Calculated properties

r2SCAN gives a Si-centred dangling bond with O₂Si back-bonds near the interface of SiO2 on Si(001), model #2 (0.9 Å into the a-SiO2 from interface 1) (remark: one site in one model; one charge is only metastable; the defect moves or rebonds away from this site; a nearby site is lower; a lower state of another sort isn't counted; the same calculation in HSE06 missed its lab check) an energy of the +1/0 charge transition level above the valence-band maximum of silicon of 1.53 eV and an energy of the +1/-1 charge transition level above the valence-band maximum of silicon of 1.29 eV.